Computed values

Q: What does rev-vdW-DF2 give for a cluster of 6 Mg atoms on the clean β-Si3N4(0001) surface (lowest-energy structure found, unreacted with the surface) (remark: the same calculation in r2SCAN+rVV10 missed its lab check; an atom lies within the surface; the intact adatom is only metastable; the surface is metastable, as it has a lower form; the flat form isn't level)?
A: The E_detach (one atom to an isolated adatom) is -0.73 eV.

Q: What does rev-vdW-DF2 give for a 5-atom Mg cluster on monolayer MoSe2 (lowest form found, unreacted with the surface) (remark: the same calculation in r2SCAN+rVV10 missed its lab check; a larger cell may hold a lower, longer shape)?
A: The E_detach (one atom to an isolated adatom) is 0.50 eV.